Calculated properties

At the DFT (HSE06) level, SrCo4O8 (space group C2/m) shows an energy gap Eg of the HSE06 starting point for one-shot GW of 2.49 eV.

At the DFT (r2SCAN) level, the (01-12) surface of Co4InGe3 (space group R3) shows a specific surface energy of 1.22 J/m^2.

At the DFT (r2SCAN) level, Sc4Ir7Ge6 (space group Im-3m) shows a D_calc of 12.05 g/cm3, an energy relative to competing phases of -109 meV atom⁻¹, an atomisation energy per atom of 6.18 eV atom⁻¹ and an electronic DOS g(EF) of 0.38 per eV per atom.

At the DFT (r2SCAN) level, Mn2V3O8 (space group P63mc) shows a shear elastic modulus of 52 GPa and a Young's modulus of 139 GPa.

At the r2SCAN+U level, NiFe2O4 (space group P4122) shows an E(trial's own order) − E(lowest order found, collinear or not) of 0.0 meV per magnetic atom, an energy gain of noncollinear order at fixed geometry of 0.0 meV per magnetic atom, an energy lowering from the most stable collinear to a non-collinear spin structure of 0.0 meV per magnetic atom, an energy gain of noncoplanar order over the lowest coplanar or collinear state of 0.0 meV per magnetic atom, an EFM − E_min (minimum over collinear and non-collinear orders) of 208 meV per magnetic atom and a magnetization allowing for noncollinear spins of 0.32 T.

According to hybrid DFT (HSE06), LiLa2MoO6 (space group P21/c) has a net magnetic moment μ of 0.10 Bohr magnetons per atom.

At the DFT (r2SCAN) level, a (010)-oriented surface of TaCuAl (space group Amm2) shows a workfunction of 4.53 eV.

At the DFT (r2SCAN) level, Li3AgCl4 (space group Pmn21) shows a D_calc of 2.57 g/cm3, an energy relative to competing phases of 12 meV atom⁻¹ and an atomisation energy per atom of 3.30 eV atom⁻¹.

At the hybrid DFT (HSE06) level, CdSnP2 chalcopyrite shows a calculated min. direct gap of 1.14 eV. In experiments on CdSnP2 (I-42d), the band gap is 1.17 eV (chalcopyrite).

At the the RPA on formation and cohesion (on r2SCAN's orbitals) level, cubic antiperovskite Ca3SbN shows a RPA cohesive energy of 3.63 eV atom⁻¹ and a formation energy from exact exchange plus RPA correlation (EXX+RPA) of -1.20 eV atom⁻¹.

According to DFT-PBEsol, Y2Mg2Ti (space group I4/mmm) (remark: the magnetic order is undecided) has a net magnetic moment μ of 0.00 Bohr magnetons per atom.

At the DFT (r2SCAN) level, NbNiB2 (space group Pnma) shows a formation enthalpy of -0.68 eV atom⁻¹.

At the r2SCAN+DMFT at 600 K with a fixed double counting, paramagnetic level, Pr2Ni3Ge5 (space group Ibam) (remark: 4f levels left out; 4f moments left out) shows a DMFT gap in the paramagnetic phase of 0.0 eV, a m*/m_DFT from DMFT of 1.12, a γ_DMFT per f.u. of 7.6 mJ/(mol K²), a maximum instantaneous local moment along a single axis (DMFT) of 0.99 μB and a maximum persistent local magnetic moment along one axis in the paramagnetic state (DMFT) of 0.05 μB.

According to DFT (r2SCAN), a (001)-oriented surface of CsBaPO4 (space group P21/m) has a specific surface energy of 0.19 J/m^2.

At the HSE06+D3 level, SrZrSe3 (space group Pnma) shows a calculated Eg of 0.61 eV.

According to r2SCAN+DMFT at 600 K with U = 3.1 eV and J = 0.48 eV, paramagnetic, Sr4Nb3O10 (space group I4/mmm) (u: 3.1, j: 0.48, double counting: following, bands: r2scan, kelvin: 600) has a DMFT gap in the paramagnetic phase of 0.0 eV, a m*/m_DFT from DMFT of 1.25, a γ_DMFT per f.u. of 14.2 mJ/(mol K²) and a maximum instantaneous local moment along a single axis (DMFT) of 1.48 μB.